HSE06 gives a disordered solid solution of ZnSnSb0.5P1.5 (space group I-42d, no. 122) a calculated energy band gap of 1.11 eV.

r2SCAN with HSE06 band edges predicts that an O self-interstitial in Ba4 Ga2 O7 (space group P2_1/c, no. 14) (remark: further charges may be stable) has a number of unpaired electrons in the +1 charge state of 1, a number of unpaired electrons in the 0 charge state of 0.00 and a number of unpaired electrons in the -2 charge state of 0.00.

r2SCAN with HSE06 band edges predicts that interstitial H in Ca4GeP4 (space group P42/nmc) (in the growth that favours it most) has a defect formation enthalpy with the Fermi energy at midgap of 0.63 eV.

HSE06 gives the (11-24) facet of B1 O3 P1 Sr3 (space group P6_3/mmc, no. 194) (O-terminated, with Sr beneath, from the bulk band edges) an ionization energy of 2.55 eV.